Computed values

## TiTaCo2Ir2Zn2 (P-4m2)
DFT-r2SCAN results
mean Bader effective charge QB of Ti: 1.51 e
mean Bader effective charge QB of Ta: 1.46 e
mean Bader effective charge QB of Co: -0.20 e
mean Bader effective charge QB of Ir: -1.59 e
mean Bader effective charge QB of Zn: 0.30 e

## Pd8B2As (C2/m)
DFT-r2SCAN results
g(EF): 0.39 per eV per atom

## Ce2AmO6 (P-3m1)
DFT-r2SCAN results
450 nm reflectance: 30 %
550 nm reflectance: 20 %
633 nm reflectance: 18 %
650 nm reflectance: 19 %

## Ca2LaInSe4 (P2/m)
r²SCAN+rVV10 results
V/N: 28.1 Å³ per atom

## CuNi2Se4 (Cmmm)
DFT-r2SCAN results
⟨V_Bader⟩(Cu): 14.3 Å3
⟨V_Bader⟩(Ni): 10.6 Å3
⟨V_Bader⟩(Se): 22.9 Å3

## defect pyrochlore CsFe2F6 (Pnma)
r²SCAN+U results
mean Bader effective charge QB of Cs: 0.95 e
mean Bader effective charge QB of Fe: 1.88 e
mean Bader effective charge QB of F: -0.78 e

## LaIrSb (I41md)
r²SCAN+rVV10 results
imaginary dielectric function ε2 (interband only) at 0.5 eV: 30
imaginary dielectric function ε2 (interband only) at 0.75 eV: 24
imaginary dielectric function ε2 (interband only) at 1 eV: 21
imaginary dielectric function ε2 (interband only) at 1.25 eV: 27
imaginary dielectric function ε2 (interband only) at 1.5 eV: 21
imaginary dielectric function ε2 (interband only) at 2 eV: 18

## Zr5Rh6Zn (Immm)
DFT-r2SCAN results
mean Bader effective charge QB of Zr: 1.62 e
mean Bader effective charge QB of Rh: -1.38 e
mean Bader effective charge QB of Zn: 0.19 e